Formula	Symmetry	System	Theory	Remark	Result
Hg3ZnTe4	Pm	-	PET-OMAD-S+D3(BJ) (machine-learned potential)	-	formation energy -0.10 eV/atom
CuFePtNi3	P4mm	-	r²SCAN	-	calculated band gap 0.00 eV
L12 niobium trialuminide	-	-	HISS+SOC	without LO-TO splitting	highest zone-center phonon 358 cm-1
GaB4P4Sb	I-4	-	r²SCAN	-	electron effective mass 0.31 m_e
NaLiCdO2	P3m1	+3% biaxial strain in (11-20), no Poisson relaxation	r²SCAN	-	static dielectric constant 11.1
BiInO2S	P4mm	-	r2SCAN+D3(BJ)	-	calculated smallest direct gap 2.793 eV
Ba2IrAuN	P4/mmm	-	HSE	-	bulk modulus 69 GPa
La4N2O3	C2/m	-	HSE	-	calculated smallest direct gap 2.738 eV
AgCuF6	P312	-	GGA-PBEsol	-	volume 12.0 Å³/atom
Au3Zn	Pm-3m	-	HSE	-	density of states within about 0.2 eV of the Fermi level 0.252 states/eV per atom; shear modulus (Hill average) 24.22 GPa; Young's modulus (Hill average) 68.64 GPa; elastic constant C11 155.5 GPa; elastic constant C12 128.8 GPa; elastic constant C44 36.11 GPa
FeAu5	Cmmm	on the lattice of PdAu5	WC	-	density of states within about 0.2 eV of the Fermi level 0.865 states/eV per atom; spin polarisation near the Fermi level -67.18 %; largest spin moment on one atom 3.194 μB
Ba4Zn2AsP3	Cm	-	GGA-PBEsol	doubtful	static dielectric constant 23.7